{"formula": "excess argon atom in a-Ti35Al15N50", "case": "in one cell, at the highest saddle of the easiest endless path, with nearby atoms Ti 2.20, Al 2.32, Ti 2.33, N 2.41 Å away", "xc": "DFT-r2SCAN", "remark": "a learned potential made the glass; no mode is imaginary here, as the unstable one also moves the host", "lowest of the three normal-mode frequencies of argon in a rigid host [cm^-1]": 131, "intermediate of the three vibrational eigenfrequencies of the Ar atom in a static host [cm^-1]": 301, "wavenumber of the highest of three localised argon modes in a rigid host [cm^-1]": 425}